Simulation summary

TiNi$_{2}$CuAl$_{2}$ (Amm2) / EAM (force field) / average volume per atom: 14.1 Å^3/atom
SrLa$_{3}$Rh$_{8}$ (R3m), neutral lanthanum vacancy (next to 4 La and 12 Rh), supercell size: 36 atoms / BEEF-vdW / mean density of states in a window of roughly ±0.4 eV centred on E$_{F}$: 0.921 states/eV per atom
Mg$_{2}$HgZnSe$_{4}$ (I$\bar{4}$2m) / HSEsol / calculated band gap: 2.03 eV
ZrRhPdAu (Pmmm), neutral palladium vacancy, supercell size: 32 atoms / HSE06 (remark: doubtful: the average over energy may be far from the value at the Fermi level itself, and can even change the other way) / mean density of states in a window of roughly ±0.4 eV centred on E$_{F}$: 0.285 states/eV per atom